First-principles data

Formula, Space group, System, Functional, Result
wolframite-type GaNbO₄, -, -, PBEsol, θ_D from the mean sound velocity 554.8 K
α-Ti, P6₃/mmc, ε_biax = +2.4% in the (101̄0) plane, HSE06, density of states within about 0.2 eV of the Fermi energy 0.615 states/eV per atom; average v_F 3.920 10⁵ m/s; strain energy per atom 14.62 meV/atom; ⟨σ_∥⟩ (tension positive) 5.699 GPa